TiSi (Pnma), cleavage on the (100) plane, FeB-type structure, axes b < c < a, with a stepped cut in a cell of 4.99 × 7.26 Å
functional: RPBE on rescaled r2SCAN geometries
remark: not checked against measurements
relaxed work of separation (both faces together, for the lowest structure found in r2SCAN): 4.14 J/m²

Rh (rhodium) (Fm-3m), cleavage along a (111) plane doped with W at Rh sites, W coverage 4.0 atoms nm⁻² or 1 per 4 primitive 1×1 cells, no net cell charge, cleavage through a 2.19 Å interlayer gap
functional: r2SCAN
remark: not checked against measurements; r2SCAN probably overstates the clean faces' magnetism
relaxed work of separation (both faces together): 4.92 J/m²

Co (P63/mmc), cleavage through a sheet of Bi on Co sites in the (0001) plane, 4.78 Bi per nm² or 1 per 4 primitive cells of the plane, neutral cell, cut between atomic planes 1.98 Å apart
functional: r2SCAN on rescaled PBEsol geometries
remark: not checked against measurements
relaxed work of separation (both faces together): 1.172 J/m²